Relaxed structures from a DFT study of Be on Al's site at the Al core of the 30° Shockley partial in AlAs (F-43m)

They can include metastable forms and reference structures, such as a clean host or a free molecule. Learned potentials proposed many of the starting structures, and made any amorphous part.

The defect in the dipole's cell (Al287As288Be, charge +1), relaxed in r2SCAN:
576
Lattice="21.4726 -19.6914 0.9582 20.3661 19.6914 -0.876 0 0 16.0645" pbc="T T T"
As 12.512 9.419 -0.372
Al 14.846 10.238 -0.259
Al 28.771 10.228 -0.316
As 17.217 6.143 -0.201
As 24.186 6.131 -0.167
Al 19.541 6.953 -0.167
Al 26.495 6.952 -0.218
As 19.512 9.411 -0.187
As 26.464 9.405 -0.231
Al 21.833 10.224 -0.18
As 14.869 12.707 -0.244
As 21.833 12.683 -0.151
Al 17.204 13.515 -0.165
Al 24.147 13.498 -0.179
As 21.945 2.854 -0.081
Al 17.287 3.687 -0.131
Al 24.253 3.675 -0.1
As 17.265 15.978 -0.087
As 24.168 15.957 -0.107
Al 19.6 16.809 -0.058
Al 15.241 0.416 0.044
Al 22.078 0.399 0.042
As 12.995 -0.461 0.129
Al 19.904 -2.871 0.171
Al 26.902 -2.868 0.242
Al 13.017 -2.924 0.281
As 29.339 -6.957 0.392
As 31.689 -3.606 0.389
Al 10.744 -6.309 0.463
Al 31.666 -6.092 0.483
As 10.779 -3.898 0.469
As 8.403 -7.02 0.59
Al 6.101 -2.903 0.707
Al 34.04 -2.815 0.811
As 6.146 -0.43 0.845
Al 3.906 0.443 0.947
As 41.242 -0.417 1.037
Al 38.935 0.416 1.084
As 34.188 -0.364 1.173
As 4.235 2.885 1.201
Al 6.596 3.685 1.27
As 6.653 6.146 1.374
Al 34.536 3.754 1.463
As 34.584 6.201 1.505
As 32.229 3.023 1.635
Al 8.999 6.932 1.557
Al 11.345 10.262 1.614
As 11.44 2.818 1.667
As 13.706 6.139 1.712
Al 29.954 7.005 1.66
As 29.94 9.449 1.676
As 9.595 -0.615 1.756
Al 13.764 3.68 1.788
As 20.708 6.134 1.85
As 27.662 6.145 1.782
Al 23.024 6.948 1.841
Al 16.038 6.957 1.791
As 16.019 9.419 1.761
As 22.992 9.405 1.825
Al 18.348 10.231 1.817
Al 25.306 10.219 1.786
As 18.361 12.693 1.844
As 25.297 12.675 1.813
As 18.46 2.862 1.9
As 25.42 2.858 1.913
Al 20.777 3.677 1.916
Al 27.719 3.687 1.851
Al 20.685 13.511 1.865
As 20.735 15.972 1.943
Al 23.056 16.804 1.927
As 30.071 -0.434 1.967
Al 25.561 0.403 2.037
As 16.312 -0.414 2.107
As 23.259 -0.423 2.059
Al 11.786 0.404 2.056
Al 18.617 0.41 2.064
As 18.749 -16.817 2.188
Al 21.068 -15.987 2.156
As 21.14 -13.527 2.24
As 21.081 -3.692 2.188
Al 16.441 -2.87 2.213
Al 23.397 -2.877 2.195
Al 16.526 -12.685 2.301
Al 23.464 -12.709 2.252
As 16.531 -10.232 2.329
As 23.489 -10.248 2.283
Al 18.845 -9.419 2.284
Al 25.817 -9.435 2.329
As 18.823 -6.963 2.269
As 25.809 -6.974 2.303
Al 21.14 -6.149 2.254
As 14.142 -3.705 2.309
As 28.095 -3.695 2.286
Al 30.416 -2.839 2.323
Al 32.205 0.669 2.293
Al 14.182 -6.164 2.35
Al 28.136 -6.155 2.375
Al 9.563 -3.017 2.395
As 30.494 -10.28 2.472
Al 11.894 -9.448 2.463
As 11.881 -7.001 2.495
As 32.838 -6.949 2.52
Al 7.24 -6.21 2.61
Al 35.181 -6.159 2.717
As 7.253 -3.758 2.665
Al 7.495 0.413 2.734
As 35.238 -3.695 2.794
Al 37.591 -2.884 2.89
As 2.831 -0.422 2.96
Al 0.539 0.421 3.005
As 37.809 -0.428 3.086
Al 35.513 0.384 3.158
As 7.816 2.823 3.265
As 35.664 2.861 3.425
Al 33.433 7.004 3.533
Al 10.187 3.59 3.608
As 10.18 6.074 3.594
As 12.512 9.414 3.644
Al 31.142 3.828 3.68
As 31.106 6.258 3.666
Al 12.51 6.938 3.698
Al 28.78 10.243 3.7
As 14.945 2.857 3.837
As 28.892 2.862 3.847
As 17.21 6.137 3.816
As 24.193 6.135 3.849
Al 19.537 6.951 3.85
Al 26.502 6.96 3.793
As 19.513 9.412 3.829
As 26.472 9.416 3.784
Al 14.847 10.23 3.76
Al 21.834 10.228 3.835
As 14.869 12.696 3.777
Al 24.161 13.51 3.836
As 21.952 2.858 3.935
Al 17.276 3.678 3.889
Al 24.258 3.678 3.912
As 21.842 12.691 3.864
Al 17.202 13.508 3.856
As 17.259 15.97 3.94
As 24.213 15.976 3.908
Al 29 0.389 4.015
Al 19.59 16.802 3.965
As 19.805 -0.417 4.068
As 26.701 -0.424 4.079
Al 15.088 0.41 4.082
Al 22.104 0.404 4.058
As 22.218 -16.811 4.157
Al 17.601 -15.988 4.212
Al 24.551 -15.983 4.173
As 17.611 -3.694 4.218
As 24.576 -3.698 4.224
Al 19.918 -2.873 4.188
As 12.75 -0.428 4.192
As 17.669 -13.525 4.291
As 24.625 -13.524 4.263
Al 19.986 -12.703 4.256
Al 26.959 -12.711 4.33
As 20.002 -10.242 4.289
As 26.995 -10.245 4.349
Al 15.378 -9.424 4.349
Al 22.323 -9.427 4.288
As 15.356 -6.971 4.342
As 22.307 -6.967 4.271
Al 24.631 -6.156 4.297
Al 17.665 -6.149 4.28
Al 12.958 -2.882 4.302
Al 26.896 -2.874 4.26
As 13.071 -10.249 4.438
As 29.344 -6.952 4.405
As 31.705 -3.591 4.392
Al 29.33 -9.43 4.456
Al 10.689 -6.147 4.487
Al 31.672 -6.085 4.493
As 10.645 -3.657 4.5
As 8.396 -6.995 4.607
Al 6.171 -2.902 4.719
Al 34.085 -2.858 4.806
As 6.425 -0.434 4.813
Al 4.082 0.412 4.936
Al 32.289 0.673 4.893
As 41.221 -0.425 5.074
Al 38.935 0.419 5.125
As 34.43 -0.443 5.207
As 4.262 2.869 5.208
Al 6.611 3.674 5.27
As 6.661 6.139 5.378
Al 34.576 3.77 5.455
As 34.599 6.212 5.521
Al 9.002 6.932 5.566
Al 11.344 10.261 5.627
As 11.396 2.789 5.708
As 32.292 3.003 5.661
As 13.694 6.12 5.733
Al 29.949 7.018 5.689
As 29.939 9.459 5.699
Al 13.74 3.655 5.814
Al 27.717 3.69 5.835
As 27.661 6.148 5.796
Al 16.029 6.947 5.809
As 16.015 9.41 5.781
As 22.991 9.404 5.84
Al 18.346 10.226 5.834
Al 25.305 10.216 5.801
As 25.292 12.67 5.833
As 18.464 2.863 5.913
As 25.421 2.858 5.928
Al 20.78 3.678 5.929
As 20.709 6.134 5.864
Al 23.025 6.948 5.854
As 18.362 12.688 5.863
Al 20.686 13.51 5.88
Al 23.06 16.809 5.932
As 30.303 -0.357 6.025
Al 18.629 0.41 6.05
As 20.739 15.972 5.957
As 16.331 -0.419 6.061
As 23.255 -0.422 6.093
Al 25.554 0.404 6.071
As 18.749 -16.812 6.204
Al 21.069 -15.981 6.174
As 21.082 -3.69 6.211
Al 16.442 -2.875 6.213
Al 23.399 -2.877 6.215
As 21.141 -13.522 6.257
Al 16.54 -12.678 6.314
Al 23.464 -12.698 6.269
As 23.493 -10.238 6.299
Al 18.85 -9.415 6.303
Al 25.822 -9.425 6.346
As 18.825 -6.959 6.292
As 25.821 -6.961 6.319
Al 14.187 -6.168 6.349
Al 21.142 -6.147 6.274
As 14.143 -3.712 6.287
As 28.126 -3.671 6.295
Al 30.45 -2.802 6.328
Al 11.657 0.389 6.274
As 16.536 -10.226 6.35
Al 11.895 -9.451 6.444
As 11.884 -7.006 6.441
Al 28.151 -6.139 6.387
As 30.495 -10.281 6.486
As 32.836 -6.949 6.534
Al 7.236 -6.222 6.641
Al 9.536 -3.013 6.633
Al 35.182 -6.173 6.742
As 7.23 -3.775 6.72
As 35.238 -3.71 6.823
Al 37.589 -2.888 6.918
As 2.859 -0.415 6.916
Al 0.559 0.421 6.995
Al 7.363 0.438 6.956
As 37.813 -0.429 7.14
Al 35.547 0.449 7.192
As 9.538 -0.606 7.255
As 7.778 2.858 7.301
As 35.686 2.898 7.44
Al 33.436 7.018 7.543
Al 10.164 3.608 7.638
As 10.172 6.087 7.612
Al 31.123 3.783 7.658
As 31.121 6.222 7.677
Al 12.506 6.942 7.714
As 12.511 9.418 7.66
Al 28.771 10.228 7.724
As 14.966 2.859 7.849
As 17.216 6.144 7.831
Al 26.495 6.952 7.808
As 19.512 9.411 7.846
As 26.464 9.405 7.801
Al 14.847 10.231 7.78
As 14.871 12.698 7.803
As 28.868 2.89 7.86
Al 17.286 3.689 7.901
Al 24.254 3.677 7.927
As 24.187 6.132 7.866
Al 19.54 6.953 7.864
Al 21.832 10.224 7.851
As 21.832 12.683 7.882
Al 17.206 13.509 7.875
Al 24.147 13.499 7.853
As 24.168 15.957 7.927
Al 29.055 0.446 7.983
As 21.947 2.856 7.951
As 17.267 15.972 7.962
Al 19.604 16.806 7.984
As 19.771 -0.413 8.091
As 26.765 -0.416 8.082
Al 15.239 0.417 8.076
Al 22.083 0.401 8.082
As 22.225 -16.811 8.169
Al 17.63 -15.976 8.236
Al 24.559 -15.985 8.179
As 17.595 -3.687 8.236
As 24.593 -3.689 8.239
Al 19.906 -2.869 8.205
As 12.994 -0.461 8.161
As 17.678 -13.517 8.309
As 24.628 -13.525 8.271
Al 19.994 -12.697 8.275
Al 26.964 -12.72 8.34
As 20.009 -10.238 8.306
Al 22.329 -9.422 8.306
As 22.316 -6.962 8.287
Al 17.655 -6.144 8.298
Al 24.64 -6.149 8.312
Al 13.016 -2.924 8.314
Al 26.918 -2.871 8.271
As 26.995 -10.252 8.364
Al 15.369 -9.417 8.365
As 15.341 -6.962 8.361
As 29.34 -6.956 8.421
As 31.687 -3.608 8.409
As 13.052 -10.224 8.454
Al 29.329 -9.435 8.472
Al 10.744 -6.309 8.496
Al 31.669 -6.102 8.512
As 10.779 -3.897 8.502
As 8.403 -7.021 8.626
Al 6.101 -2.903 8.74
Al 34.051 -2.891 8.82
As 6.146 -0.429 8.88
Al 3.906 0.443 8.985
As 41.259 -0.421 9.095
As 34.329 -0.428 9.152
Al 38.96 0.417 9.16
As 4.234 2.886 9.235
Al 6.595 3.685 9.303
As 6.652 6.146 9.406
Al 34.603 3.772 9.478
As 34.592 6.211 9.532
Al 32.263 0.664 9.6
Al 8.998 6.932 9.589
Al 11.344 10.26 9.646
As 11.44 2.819 9.699
As 32.276 3.043 9.687
As 13.706 6.139 9.745
Al 29.959 6.993 9.707
As 29.943 9.44 9.716
As 9.595 -0.615 9.787
Al 13.763 3.68 9.821
As 27.661 6.151 9.813
Al 16.037 6.956 9.826
As 16.02 9.417 9.8
Al 25.305 10.22 9.817
As 25.298 12.675 9.844
As 18.458 2.862 9.931
As 25.418 2.858 9.942
Al 20.775 3.678 9.946
Al 27.707 3.698 9.87
As 20.706 6.135 9.881
Al 23.022 6.95 9.871
As 22.991 9.406 9.856
Al 18.349 10.229 9.852
As 18.363 12.69 9.883
Al 20.686 13.508 9.901
As 20.737 15.969 9.983
Al 23.058 16.803 9.962
As 16.308 -0.414 10.139
As 23.281 -0.419 10.095
As 30.186 -0.406 10.085
Al 11.786 0.404 10.088
Al 18.612 0.41 10.095
Al 25.589 0.406 10.079
As 18.759 -16.813 10.23
Al 21.079 -15.983 10.195
As 21.088 -3.688 10.22
Al 16.44 -2.871 10.246
Al 23.406 -2.874 10.228
As 21.144 -13.523 10.275
Al 16.54 -12.68 10.331
Al 23.469 -12.705 10.286
As 23.494 -10.243 10.316
Al 18.85 -9.416 10.316
As 18.827 -6.96 10.302
As 25.819 -6.964 10.335
Al 21.144 -6.145 10.287
As 14.141 -3.706 10.342
As 28.118 -3.678 10.319
As 16.535 -10.229 10.36
Al 25.822 -9.429 10.362
Al 14.182 -6.165 10.383
Al 28.148 -6.146 10.407
Al 9.564 -3.016 10.428
Al 30.455 -2.865 10.375
As 30.494 -10.28 10.506
Al 11.895 -9.451 10.495
As 11.881 -7.004 10.528
As 32.835 -6.95 10.554
Al 7.24 -6.208 10.644
As 7.253 -3.757 10.698
Al 35.175 -6.156 10.76
As 35.218 -3.685 10.849
Al 7.497 0.414 10.767
Al 37.576 -2.886 10.93
As 2.834 -0.424 11.002
As 37.742 -0.42 11.135
Al 0.544 0.42 11.057
Al 35.457 0.449 11.249
As 7.817 2.824 11.297
As 35.67 2.9 11.474
Al 10.188 3.59 11.64
As 10.181 6.074 11.627
Al 33.438 6.992 11.57
As 31.122 6.203 11.701
Al 12.51 6.939 11.731
As 12.511 9.416 11.677
Al 28.779 10.243 11.733
Al 31.115 3.764 11.763
As 17.211 6.135 11.849
Al 26.496 6.963 11.825
As 26.47 9.417 11.815
Al 14.844 10.237 11.795
As 14.864 12.706 11.817
As 14.944 2.857 11.869
As 28.853 2.884 11.883
Al 17.276 3.676 11.921
Al 24.252 3.681 11.942
As 24.189 6.137 11.879
Al 19.537 6.95 11.882
As 19.514 9.409 11.862
Al 21.835 10.226 11.868
As 21.845 12.688 11.897
Al 17.199 13.513 11.89
Al 24.162 13.509 11.869
As 24.216 15.973 11.941
As 21.948 2.858 11.963
As 17.251 15.975 11.976
Al 19.584 16.803 11.999
As 19.801 -0.419 12.095
As 26.757 -0.417 12.113
Al 15.086 0.409 12.114
Al 22.1 0.404 12.082
Al 29.049 0.446 12.12
As 22.221 -16.811 12.197
Al 24.552 -15.983 12.209
As 17.61 -3.696 12.249
Al 19.917 -2.874 12.219
As 12.748 -0.428 12.224
Al 17.619 -15.978 12.255
As 17.671 -13.518 12.328
As 24.625 -13.523 12.297
Al 19.989 -12.698 12.291
As 20.004 -10.238 12.322
Al 22.326 -9.422 12.321
As 22.312 -6.962 12.303
Al 17.664 -6.152 12.312
Al 24.638 -6.15 12.331
As 24.589 -3.69 12.257
Al 12.958 -2.883 12.334
Al 26.914 -2.871 12.301
Al 26.959 -12.711 12.363
As 26.993 -10.245 12.383
Al 15.375 -9.43 12.382
As 15.355 -6.976 12.374
As 29.339 -6.954 12.44
As 31.687 -3.614 12.446
As 13.068 -10.259 12.47
Al 29.327 -9.432 12.49
Al 10.689 -6.148 12.52
Al 31.667 -6.101 12.534
As 10.645 -3.658 12.532
As 8.395 -6.996 12.639
Al 6.173 -2.901 12.752
Al 34.032 -2.808 12.845
As 6.432 -0.434 12.846
Al 4.09 0.412 12.971
As 41.187 -0.422 13.109
As 34.131 -0.343 13.164
Al 38.89 0.418 13.173
As 4.265 2.869 13.242
Al 6.613 3.675 13.303
As 6.662 6.139 13.41
Al 34.532 3.749 13.513
As 34.581 6.195 13.562
Al 9.003 6.933 13.599
Be 32.238 0.685 13.664
As 11.397 2.789 13.74
As 32.268 2.878 13.702
Al 29.954 7.004 13.719
As 29.94 9.447 13.723
Al 11.345 10.263 13.662
Al 13.741 3.655 13.847
As 13.694 6.121 13.765
As 27.656 6.156 13.827
Al 16.029 6.947 13.841
As 16.016 9.411 13.811
Al 25.304 10.215 13.834
As 18.464 2.861 13.945
Al 27.693 3.703 13.891
As 20.708 6.133 13.896
Al 23.024 6.947 13.888
As 22.991 9.403 13.873
Al 18.346 10.226 13.866
As 18.363 12.688 13.892
As 25.293 12.669 13.866
Al 20.687 13.509 13.911
As 25.405 2.857 13.955
Al 20.78 3.677 13.961
As 20.741 15.97 13.985
Al 23.061 16.808 13.962
As 16.329 -0.421 14.092
As 23.246 -0.425 14.11
As 30.336 -0.338 14.097
Al 18.627 0.408 14.079
Al 25.543 0.402 14.088
As 18.743 -16.815 14.248
Al 21.065 -15.982 14.212
As 21.08 -3.693 14.241
Al 16.441 -2.876 14.245
Al 23.396 -2.879 14.245
As 21.138 -13.523 14.292
Al 23.462 -12.699 14.303
As 23.492 -10.238 14.332
Al 18.844 -9.421 14.336
As 18.821 -6.964 14.324
Al 21.139 -6.15 14.306
As 14.142 -3.714 14.318
As 28.129 -3.664 14.338
Al 11.658 0.39 14.307
Al 16.526 -12.691 14.353
As 16.529 -10.236 14.384
Al 25.821 -9.424 14.38
As 25.822 -6.959 14.353
Al 14.186 -6.171 14.382
Al 28.152 -6.134 14.426
Al 30.454 -2.791 14.389
As 30.496 -10.28 14.519
Al 11.894 -9.456 14.477
As 11.883 -7.01 14.473
As 32.835 -6.949 14.572
Al 7.235 -6.22 14.672
Al 9.537 -3.013 14.665
Al 35.17 -6.137 14.771
As 7.231 -3.774 14.752
As 35.207 -3.663 14.856
Al 37.564 -2.872 14.946
As 2.857 -0.415 14.942
Al 0.556 0.42 15.017
Al 7.367 0.439 14.989
As 37.688 -0.408 15.153
Al 35.372 0.446 15.225
As 9.54 -0.606 15.288
As 7.78 2.858 15.334
As 35.65 2.892 15.489
As 10.173 6.087 15.645
Al 33.422 7.011 15.586
Al 10.166 3.609 15.67
Al 31.113 3.756 15.69
As 31.112 6.204 15.701
Al 12.507 6.942 15.747
As 14.967 2.859 15.882
As 28.846 2.885 15.888
Al 29.004 0.434 16.003
As 19.767 -0.416 16.12
As 26.716 -0.418 16.097
As 22.225 -16.813 16.201
Al 24.559 -15.986 16.211
Al 17.597 -15.984 16.27
As 17.666 -13.524 16.345
As 24.628 -13.526 16.303
Al 19.983 -12.703 16.308
As 20.003 -10.243 16.338
Al 22.323 -9.426 16.338
As 22.31 -6.967 16.319
Al 24.633 -6.153 16.345
Al 17.653 -6.147 16.329
As 17.593 -3.689 16.267
As 24.582 -3.695 16.271
Al 26.964 -12.721 16.372
As 26.995 -10.253 16.396
Al 15.364 -9.421 16.399
As 15.339 -6.965 16.393
As 13.048 -10.228 16.488
Al 29.328 -9.434 16.504
